We ran PET-MAD-S 1.6 (machine-learned potential) on a neutral Ru-on-Al antisite in RuCuAl4 in P4/mmm (24-atom cell, from the pure elements) and found that its formation energy is 1.07 eV.

When the neutral aluminum vacancy ($\mathrm{V_{Al}}$) (next to 8 Al, 2 Ti and 2 W) in TiWAl$_6$ in C2/m (24-atom supercell, elemental reference states) is calculated with r²SCAN, the formation energy is 1.81 eV.

We ran LDA on a neutral V-on-Ta antisite (site 1 of 2) in Ta2NbVN4 in Cm (24-atom cell, from the pure elements) (remark: doubtful: it includes the strain energy of another functional's geometry) and found that its formation energy is 0.60 eV.

We ran GGA-PBEsol on a neutral Sn interstitial in SnSi3Ge4 in Amm2 (32-atom cell, from the pure elements) (remark: doubtful) and found that its formation energy is 2.82 eV.

When neutral tin on the copper site ($\mathrm{Sn_{Cu}}$) in SnCuPF in P4/mmm (32-atom supercell, elemental reference states) is calculated with r²SCAN (remark: doubtful: it includes the strain energy of another functional's geometry), the formation energy is 0.70 eV.

When neutral sulfur on the selenium site ($\mathrm{S_{Se}}$) in ordered CdS$_{0.5}$Se$_{0.5}$ in P$\bar{4}$m2 (32-atom supercell, elemental reference states) is calculated with GGA-PBEsol, the formation energy is -0.15 eV.

We ran PET-OMat-S+D3(BJ) (machine-learned potential) on neutral magnesium on the cadmium site ($\mathrm{Mg_{Cd}}$) (site 3 of 4) in ordered Mg$_{0.2}$Cd$_{0.8}$Se in Cm (30-atom supercell, elemental reference states) and found that its formation energy is -1.33 eV.

When a neutral Sc-on-In antisite in Sc3InN4 in I4/mmm (32-atom cell, from the pure elements) is calculated with SCAN (remark: doubtful: it includes the strain energy of another functional's geometry), the formation energy is -4.91 eV.